GaInO4Zn (P2/m, No. 10), Fe_Ga defect, Ga and Zn ordered in rows, charge +1, spin 2, about Cs symmetry, nucleus: In with 6 O at 2.13 to 2.33 Å, 3.66 Å from the atom with the most spin, mean of 2 alike; PBEsol on HSE06 geometries; net spin on the atom (in its Voronoi cell) 0.004 electrons
dried a-SiO2 with strained, exposed Si atoms and 1.4 free OH groups per nm², surface Si atom (bonded to 4 O, and to O of the adsorbate; 1.5 Å below the adsorbate-free surface's top heavy atom) beside intact adsorbed CF3COOH, adsorption density 0.69 nm⁻²; HSE06 ΔSCF on r²SCAN+rVV10 geometries (remark: its lab check passed, but had no case like this; one small patch, and a learned potential made the glass; the surface is metastable, as it has a lower form; at best metastable, as a reacted form is lower); core-level Si 2p3/2 binding energy (from the vacuum level of the adsorbate-free surface, calibrated to one measured line) 109.58 eV; core-level Si 2p3/2 binding-energy shift (relative to the substrate's own line) 0.73 eV